Compound, Symmetry, System, measured, Functional, Remark, Result
Nb14CrB30, P6/mmm, -, -, r2SCAN, -, E_f -0.73 eV atom⁻¹
Ag6Ga7O14, R-3, (02-21) surface plane, -, r2SCAN, -, work function φ 5.89 eV
Sr4Th3Sn2As8, R-3m, -, -, HSEsol, -, computed energy gap 0.00 eV
Lu7As3Se6, P-31m, -, -, HSE06, -, computed energy gap 0.82 eV
Mg2Sn3Se5S3, P213, -, -, r2SCAN+rVV10, -, net magnetization 0.00 μ_B/atom
BiGaO3, R3c, -, -, r2SCAN, -, volume per atom 12.1 Å³ per atom
α-MoO3, Pnma, (010) surface, MoO3 (Pnma): ionisation energy 9.5 eV, r2SCAN+U, -, VBM depth below vacuum 8.85 eV
Cr4O5F2, C2/c, -, -, r2SCAN+U+rVV10, -, E_f -2.38 eV atom⁻¹
SiPSe, Pnna, -, -, r2SCAN+rVV10, -, density ρ 3.29 g/cc; decomposition energy ΔEd (compound minus competing phases) 19 meV/atom; E_coh per atom 4.01 eV atom⁻¹
CaMgSe2, R-3m, -, -, r2SCAN+rVV10, -, hydrogenic donor binding energy 48.5 meV; orbit radius of a donor electron in the hydrogenic model 11.1 Å; ε_static (point-charge screening) 13.1
Bi2BeTaVO9, Cm, -, -, r2SCAN+rVV10, -, rigidity modulus 53 GPa; elastic modulus (E) 143 GPa
HgAl2F6, Fd-3m, -, -, DD-RSH-CAM with spin-orbit coupling, -, computed DD-RSH-CAM minimum direct gap minus fundamental gap 0.42 eV
KAg3O4, Pm-3n, -, -, r2SCAN, -, mass loss as O2 in the first decomposition step 3.7 %
Ba2CuO(PO4), Pbcm, -, -, r2SCAN, -, volume per atom 16.9 Å³ per atom
GdZn7TiV15O48, P1, -, -, r2SCAN, the magnetic order is undecided, net magnetization 0.10 μ_B/atom
ZrNi4In, F-43m, -, -, r2SCAN, -, E_f -0.38 eV atom⁻¹
Y3NiPd, P2/m, -, -, r2SCAN, -, E_f -0.52 eV atom⁻¹
K2NiSb2, Cmcm, -, -, r2SCAN, -, ε_elec from r2SCAN 10.86
Si4B2O11, P-1, -, -, r2SCAN+rVV10, -, volume per atom 15.0 Å³ per atom
Ni16Ag6As7, Fm-3m, -, -, r2SCAN, -, volume per atom 12.8 Å³ per atom
Cs2W2O7, P21212, -, -, r2SCAN+U+rVV10, -, density ρ 6.81 g/cc; decomposition energy ΔEd (compound minus competing phases) -1 meV/atom
Cu3Ge, P63/mmc, -, -, r2SCAN, -, E_f 0.02 eV atom⁻¹
KBaRh3PtBi4, P-1, (010) surface plane, -, r2SCAN+rVV10, -, surface energy σ 0.72 J/m²
Ca2Y6Th2Sc2C15, P2/m, (001) surface plane, -, RPBE, -, Ead of N using RPBE -1.09 eV
Y6Zr21C26, Fm-3m, -, -, PBEsol, -, rigidity modulus 140 GPa; elastic modulus (E) 342 GPa
Y3Bi5O8I4Br4, Cmm2, -, -, r2SCAN+rVV10, -, rigidity modulus 25 GPa; elastic modulus (E) 63 GPa
Gd3O(CO3)3(OH), C2, -, -, r2SCAN, -, E_f -2.46 eV atom⁻¹
Sr2ZrMoO6, P21/c, -, -, r2SCAN, -, volume per atom 13.3 Å³ per atom
Dy6H8O3Cl4, P3m1, "(0001) surface plane, against: GaAs", -, r2SCAN+rVV10, from the mean of two unlike faces; 4f levels left out, semi-local DFT ionization potential (IP) 5.80 eV; CBM depth below vacuum (semi-local functional) 4.31 eV
Sr6Bi2Te3, C2/m, (110) surface plane, -, r2SCAN+rVV10, -, surface energy σ 0.52 J/m²
Ti3Sn9O16, C222, -, -, HSE06, -, computed smallest direct gap 2.10 eV
ThOs2SiC, Cmcm, H interstitial (H_i), -, SCAN, -, ΔM_tot of the cell on adding one H atom 0.00 μ_B